Within RPBE//rev-vdW-DF2, *CHCHCHCHCO + *O → *CCHCHCHCO + *OH on Pt(111) is found to have an activation energy relative to the separately adsorbed reactants of 1.49 eV.
Within r2SCAN ΔSCF on r2SCAN+rVV10 geometries, a surface Ru atom (bonded to 9 Ru, and to 2 C of the adsorbate; 0.1 Å above the adsorbate-free surface's top heavy atom; one of 2 alike) beside intact adsorbed HfCp2Cl2 on adsorbate-free Ru (0001) facet (coverage 0.99 × 10¹⁴ cm⁻²) (remark: its lab check passed, but had no case like this; partly dissociated, with a bond stretched by over 18%) is found to have a Ru 3d5/2 binding energy (referenced to the Fermi level, calibrated to one measured line) of 279.72 eV, a Ru 3d5/2 core-level shift with respect to the substrate line of -0.28 eV, a Ru 3d5/2 XPS shift due to initial-state effects, measured from the substrate's own peak of -0.31 eV and a Ru 3d5/2 XPS shift due to final-state effects, measured from the substrate's own peak of 0.03 eV.
Within HSE06, C substituting for O, with H added, near the a-SiO2/a-InGaZnO4 interface (in the amorphous InGaZnO4, 6.4 Å away from interface 2) (remark: one site in one model; includes a wider rearrangement of the stack; an unsure charge correction; not checked against measurements) is found to have an E_bind (> 0 if bound) relative to interstitial H 6.0 Å into amorphous InGaZnO4, E_F at CBM (a-InGaZnO4) of 0.32 eV.
Within HISS, an oxygen vacancy adjacent to a nitrogen dopant on an oxygen site (V_O–N_O) in monoclinic HfO2 (O sites: CN = 4 to Hf, d_avg = 2.20 Å, and CN = 3 to Hf, d_avg = 2.08 Å, M = 1 μB (q = +2), 0 μB (q = +1), metastable at q = +2) (remark: one charge is never the lowest (negative U); the host also self-traps holes; such barriers missed their lab check, and real ones can be far lower) is found to have a classical hole trapping barrier from configuration-coordinate potential energy curves, defect charge +1 before capture of 0.00 eV and a Marcus barrier for hole capture in charge state +1 of 0.00 eV.
Within r²SCAN, a regular Si-Si bond with an added H atom near the SiO2/Si0.5Ge0.5(001) interface, Si0.5Ge0.5 strained to Si (at a depth of 1.6 Å in the Si0.5Ge0.5 from interface 1) (remark: one site in one model; its depth differs with its charge; not checked against measurements) is found to have a passivation energy referenced to molecular H2 (negative = exothermic, E_F at mid-gap of Si0.5Ge0.5) of 1.12 eV.
A scandium dopant on a hafnium site (Sc_Hf) in hafnon (HfSiO4) (charge 0, spin 1/2, about C1 symmetry, nucleus: O with 1 Si at 1.67 Å, 1 Hf at 2.16 Å and 1 Sc at 2.71 Å, with the most spin) was studied in DD-PBE0 on HSE06 geometries (remark: a lower, rearranged state exists), where its a_iso(¹⁷O) equals -50.4 MHz, its anisotropic part b of the ¹⁷O hyperfine interaction (A∥ = a_iso + 2b) equals -108 MHz, its ¹⁷O quadrupole coupling constant equals -12.0 MHz and its spin-up minus spin-down electron count in the atom's Voronoi cell equals 0.689 electrons.
A titanium vacancy (V_Ti) in anatase TiO2 (I41/amd, tetragonal) (total magnetic moment 2 μB for q = 0 and 1 μB for q = -1, metastable configuration at q = 0) was studied in DD-r2SCAN + one-dimensional multiphonon theory with HSE06 coupling (remark: one charge is never the lowest (negative U); one vibration describes it poorly; the host also self-traps holes; from an extrapolated curve; such values missed their lab check badly, and real capture can be far faster), where its direct non-radiative multiphonon capture cross-section for holes at room temperature, defect initially in charge state -1 equals 2.7e-14 cm².
Within PBEsol, a 5-atom Re cluster on θ-TaN(0001), with a full layer of NH in the places of the next N (remark: an idealized termination; the same calculation in r2SCAN+rVV10 missed its lab check; reactions weren't searched for, so a lower one may exist) is found to have a relative energy of the surface-bond-cleaving geometry versus the lowest-lying intact geometry of -4.44 eV.
Within r2SCAN+rVV10, a C atom (bonded to H and 2 C; C-C 1.36 to 1.45 Å; 3.0 Å above the adsorbate-free surface's top heavy atom; one of 2 alike) of adsorbed MgCp2 (with a ligand detached from its metal) on bare β-Si3N4(0001) (coverage 0.67 per nm²) (remark: the surface is metastable, as it has a lower form; partly dissociated, with a bond stretched by over 18%; at best metastable, as a reacted form is lower) is found to have a bond length d(C-H) of 1.08 Å.
Within r²SCAN, a tellurium interstitial (Te_i) in CdTe (N↑ − N↓ equivalent to 0 μB at q = +2 and 1 μB at q = +1) (remark: the same atoms are lower as another defect; one vibration describes it poorly; one charge would lose its carrier to a band; such barriers missed their lab check, and real ones can be far lower) is found to have a classical hole trapping barrier from configuration-coordinate potential energy curves, defect charge +1 before capture of 0.39 eV.
An O atom (bonded to 1 In and 3 Ga; 2.56 Å from the defect) at an O vacancy holding one H (charge -1; as H on metal; the missing O was bonded to 1 In and 2 Ga; nearest metals Ga at 1.6 Å, Ga at 1.6 Å, In at 2.3 Å, In at 3.4 Å and Ga at 3.6 Å) in amorphous InGaO_x (In/Ga = 1/1) was studied in HSE06 on r2SCAN geometries (remark: such values missed their lab check; a learned potential made the glass; metals trap two of the electrons, and in HSE06 such forms are almost never as stable as charge +1; the sign means little, as η is near 1), where its ¹⁷O QCC (C_Q) equals 3.19 MHz.
Within r2SCAN+rVV10//rev-vdW-DF2, the reaction CoCp(CO)2* → CoCp(CO)* + CO* on Si-terminated CoSi2(111) precovered with 8.1 H per nm² (in-plane cell area 1.49 nm²) (remark: the same calculation in rev-vdW-DF2 missed its lab check on clean surfaces' barriers; the layer has a lower arrangement that the search missed) is found to have an activation energy from the adsorbed reactant of 0.61 eV and an E_TS relative to the gas-phase reactant of -0.65 eV.